Computed values

Q: What does HSE06 give for a nearest-neighbor V_{O}–V_{O} pair in HZO (space group Pc, #7) (on the O site with 2 Hf + 1 Zr neighbours at a mean 2.11 Å and the O site with 2 Hf + 2 Zr neighbours at a mean 2.19 Å, net spin 0 μB at charge -2 and 1 μB at charge -3) (remark: one charge is never the lowest (negative U); the host also self-traps holes; such values missed their lab check)?
A: The photoluminescence linewidth at 0 K for recombination of a valence-band hole with the defect in charge state -3 is 0.47 eV.

Task: estimate the HSE06 result for the point defect Sc_{Y} in C-type yttrium oxide (Y site, CN = 6 (O), d_avg = 2.28 Å, M = 0 μB (q = 0), 1 μB (q = -1)) (remark: the host also self-traps holes; such values missed their lab check).
Answer: photoluminescence linewidth at 0 K for recombination of a valence-band hole with the defect in charge state -1 0.56 eV

Task: estimate the HISS result for a nearest-neighbor B_{C}–Mg_{Si} pair in 4H-silicon carbide (on h-site C and h-site Si, spin moment 0 μB for charge +3 and 1 μB for charge +2, metastable state at charge +2) (remark: it has rearranged away from the named sites; the same atoms are lower as another defect; one charge is never the lowest (negative U); such values missed their lab check).
Answer: emission bandwidth at 0 K for electron capture by a center of charge +3 0.40 eV and photoluminescence linewidth at 0 K for recombination of a valence-band hole with the defect in charge state +2 0.43 eV

Task: estimate the HSE06 result for a nearest-neighbor V_{Hf}–V_{O} pair in m-hafnium oxide (O site, CN = 3 (Hf), d_avg = 2.08 Å, M = 1 μB (q = -1), 0 μB (q = -2)) (remark: one charge is never the lowest (negative U); such values missed their lab check).
Answer: emission bandwidth at 0 K for electron capture by a center of charge -1 0.59 eV

Task: estimate the r2SCAN result for As on O's site in monoclinic ZrO2 (space group P21/c) (on the O site with 4 Zr neighbours at a mean 2.21 Å, net spin 0 μB at charge +3 and 1 μB at charge +2, in a metastable form at charge +2) (remark: it has rearranged away from the named sites; one charge is never the lowest (negative U); the host also self-traps holes; such values missed their lab check).
Answer: photoluminescence linewidth at 0 K for recombination of a valence-band hole with the defect in charge state +2 0.51 eV

Q: What does DD-r²SCAN give for a nearest-neighbor H_{i}–H_{i} pair in beta-silicon nitride (spin-polarized, total moment 1 μB at charge state -1 and 0 μB at charge state -2, not the lowest-energy structure but a metastable one at charge state -1) (remark: one charge is never the lowest (negative U); the pair isn't bound at some charges; such values missed their lab check)?
A: The emission bandwidth at 0 K for electron capture by a center of charge -1 is 0.97 eV and the photoluminescence linewidth at 0 K for recombination of a valence-band hole with the defect in charge state -2 is 0.56 eV.

Task: estimate the HSE06 result for Ta on Ga's site in zinc-blende GaP (space group F-43m) (net spin 1 μB at charge +1 and 2 μB at charge 0) (remark: such values missed their lab check).
Answer: emission bandwidth at 0 K for electron capture by a center of charge +1 0.13 eV and photoluminescence linewidth at 0 K for recombination of a valence-band hole with the defect in charge state 0 0.13 eV

Task: estimate the DD-r²SCAN result for a nearest-neighbor B_{Si}–Pt_{Si} pair in diamond cubic silicon (net magnetization 0 μB (q = +1), 1 μB (q = 0)) (remark: such values missed their lab check).
Answer: emission bandwidth at 0 K for electron capture by a center of charge +1 0.10 eV and photoluminescence linewidth at 0 K for recombination of a valence-band hole with the defect in charge state 0 0.08 eV